Calculated properties

TaNb2W5 (space group I4/mmm) / r²SCAN / principal component of the electric field gradient at the tantalum site -5.32 ×10²¹ V/m² / EFG asymmetry parameter η at the Ta site 0.00 / size of the Ta NMR quadrupolar coupling CQ 408 MHz / highest pure quadrupole resonance frequency of tantalum 87.3 MHz / principal component of the electric field gradient at the niobium site 0.98 ×10²¹ V/m² / EFG asymmetry parameter η at the Nb site 0.00